Simulation summary

- Ga2SiO5 (Pnma), -3% biaxial strain in the (010) plane: PBE E_strained − E_unstrained 15.88 meV per atom, avg. in-plane stress (+ = tension) -6.741 GPa
- ordered Sn0.25Ge0.75Te (R-3m), +1.6% biaxial strain in the (10-10) plane: PET-OMat-S (machine-learned potential) E_strained − E_unstrained 3.434 meV per atom, avg. in-plane stress (+ = tension) 1.157 GPa
- cubic gallium arsenide, -2.4% biaxial strain in the (001) plane: GFN1-xTB (tight binding) E_strained − E_unstrained 7.630 meV per atom, avg. in-plane stress (+ = tension) -2.194 GPa
- AgInCr2O8 (I-4), +1.6% biaxial strain in the (001) plane, other dimensions held: PBE (remark: doubtful) E_strained − E_unstrained 3.624 meV per atom, avg. in-plane stress (+ = tension) 3.337 GPa
- SrHfSb2Te2 (P4mm), -2.25% biaxial strain in the (100) plane: PBE (remark: doubtful) E_strained − E_unstrained 7.175 meV per atom
- Fe4PtNi3 (P4/mmm), +4.5% shear strain between [001] and [110]: EAM (force field) E_strained − E_unstrained 7.011 meV per atom, shearing stress (τ) 4.332 GPa
- rutile germania, +1.5% biaxial strain in the (001) plane, other dimensions held: PET-OMat-S (machine-learned potential) E_strained − E_unstrained 4.927 meV per atom, avg. in-plane stress (+ = tension) 5.080 GPa
- ScHf2Nb (Pmm2), -1.5% biaxial strain in the (001) plane: MACE-MPA-0 (machine-learned potential) E_strained − E_unstrained 4.905 meV per atom, avg. in-plane stress (+ = tension) -2.423 GPa
- Sr2ZrSnO6 (I4/m), +0.8% uniaxial strain along [001]: rigid-ion Morse (force field) E_strained − E_unstrained 0.774 meV per atom, σ (uniaxial, tension positive) 2.220 GPa
- rock-salt VC (Fm-3m), -2% biaxial strain in the (001) plane: GFN1-xTB (tight binding) E_strained − E_unstrained 8.987 meV per atom, avg. in-plane stress (+ = tension) -9.782 GPa
- Sn (tin) (Ia-3), -1% uniaxial strain along [001]: PET-MAD-S 1.6 (machine-learned potential) E_strained − E_unstrained 0.538 meV per atom, σ (uniaxial, tension positive) -0.542 GPa
- BN (boron nitride) (P-6m2), +1% biaxial strain in the (0001) plane: optB88-vdW E_strained − E_unstrained 5.841 meV per atom, avg. in-plane stress (+ = tension) 10.33 GPa